DFT results

When a Si_As center in Hf6MnAs2 (space group P-62m) (1 in 6) is calculated with HSE06, the D(E) averaged from about 0.4 eV below to about 0.4 eV above E_F is 0.442 states/eV per atom, the DOS spin polarization near E_F is 19.66 %, the net magnetic moment of the simulation cell (spin only) is 10.57 μB and the maximum spin magnetic moment on a single atom is 3.541 μB.